PBE0-D3(BJ)//ωB97X-D3(BJ) gives the gas-phase dissociative ionization e⁻ + VCl3(SMe) → VCl3 + SMe⁺ (rearranged) + 2 e⁻ (remark: not checked against measurements) a thermodynamic threshold energy at 0 K of 10.24 eV.

CCSD(T)//ωB97X-D3(BJ) predicts that the gas-phase dissociative ionization e⁻ + AlCl2(NEt2) → AlCl(NEt2) + Cl⁺ + 2 e⁻ (remark: not checked against measurements) has a thermodynamic threshold energy at 0 K of 18.02 eV.

ωB97M-V//ωB97X-D3(BJ) gives the gas-phase dissociative electron attachment e⁻ + BH(tBu)2 → B(tBu)2⁻ + H (remark: not checked against measurements; a ground state's spin is unsure) a thermodynamic threshold energy at 0 K of 4.32 eV.

r2SCAN-D4//ωB97X-D3(BJ) predicts that the gas-phase dissociative ionization e⁻ + VCp(OH) → VCp⁺ + OH + 2 e⁻ (remark: not checked against measurements) has a thermodynamic threshold energy at 0 K of 11.08 eV.